DFT results

Formula & Space group & Case & Functional & Remark & Result \\
\hline
monoclinic Dy2O3 & C2/m & interstitial H & r²SCAN, against HSE06's band edges & 4f levels left out & defect's donor level, below the conduction-band bottom 2.27 eV; defect's deepest level, from the nearer band edge 2.27 eV; defect's acceptor level, above the valence-band top 3.29 eV; formation energy of interstitial H⁺ at the valence-band top, from H2 gas -1.56 eV \\
Li2ZrS3 & C2/m & - & r²SCAN+rVV10 & - & electrons' distance to the next band at their edge 0.69 eV; holes' least distance to the next band, among the states near their edge 0.00 eV; hole mass in the lightest direction 0.66 mₑ; hole mass in the heaviest direction 1.15 mₑ; distance from the holes' edge to the other spin's 0.00 eV; holes' distance to the next band at their edge 0.01 eV \\
hexagonal Sr₃CoN₃ (0001) & P6₃/m & - & DFT (r2SCAN) & - & ionization potential 2.6 eV \\
tetragonal Fe₃Ni₁₃ & P4/mmm & - & DFT (r2SCAN) & - & formation energy -0.1 eV/atom \\